Simulation summary

At the r²SCAN+SOC level, Ta12Sn3Au (Fm-3) (remark: doubtful: it includes the strain energy of another functional's geometry) shows an enthalpy of mixing ΔH_mix from the Pm-3n end members Ta3Sn and Ta3Au of 17.98 meV atom⁻¹.
At the r²SCAN+SOC level, Ta12SnAu3 (Fm-3) (remark: doubtful: it includes the strain energy of another functional's geometry) shows an enthalpy of mixing ΔH_mix from the Pm-3n end members Ta3Sn and Ta3Au of 3.070 meV atom⁻¹.